Simulation summary

With r2SCAN meta-GGA, we obtain for the (1 1 1) surface plane of Mn23B6 (Fm-3m, no. 225) a surface energy of 1.94 J/m2. Calculations on the (10-11) surface plane of ZrGe2O6 (P-31m, no. 162) with r2SCAN meta-GGA yield a surface energy of 1.26 J/m2. With r2SCAN meta-GGA, we obtain for the (0 0 1) surface plane of Li2MnH4 (Cmmm, no. 65) a surface energy of 0.63 J/m2. With r2SCAN meta-GGA, we obtain for the (1 1 0) surface plane of AcPt4Hg (F-43m, no. 216) a surface energy of 1.24 J/m2. Calculations on the (0 1 0) surface plane of PbCu2Se2S (Cmc21, no. 36) with r2SCAN meta-GGA yield a surface energy of 0.22 J/m2. Calculations on the (1 1 0) surface plane of ZrPtSn (F-43m, no. 216) with r2SCAN meta-GGA yield a surface energy of 1.92 J/m2. Calculations on the (01-12) surface of AgTaF6 (R-3) with r2SCAN+rVV10 yield a surface energy of 0.21 J/m2. With r2SCAN+rVV10, we obtain for the (1 1 1) surface plane of RbLa(SeO3)2 (C2/c, no. 15) a surface energy of 0.51 J/m2. With r2SCAN meta-GGA, we obtain for the (1 0 1) surface plane of NdFe4Al8 (I4/mmm, no. 139) a surface energy of 1.75 J/m2. Calculations on the (11-20) surface plane of MnAl2Si (P63/mmc, no. 194) with r2SCAN meta-GGA yield a surface energy of 1.35 J/m2. Calculations on the (2 1 3) surface plane of AgCuI2 (I-42d, no. 122) with r2SCAN+rVV10 yield a surface energy of 0.25 J/m2. Calculations on the (0001) surface of MnCr2O8 (P-3) with r2SCAN+rVV10 yield a surface energy of 0.16 J/m2. Calculations on the (01-12) surface of Al2CO (R-3m) with r2SCAN meta-GGA yield a surface energy of 1.63 J/m2. Calculations on the (1 0 0) surface plane of Na2Zn2Si2O7 (Ama2, no. 40) with r2SCAN meta-GGA yield a surface energy of 0.71 J/m2. Calculations on the (10-10) surface plane of TiMn2 (P63/mmc, no. 194) with r2SCAN meta-GGA yield a surface energy of 1.99 J/m2. Calculations on the (1 1 2) surface plane of ordered LiIn0.5Al0.5S2 (I-4, no. 82) with r2SCAN meta-GGA yield a surface energy of 0.73 J/m2.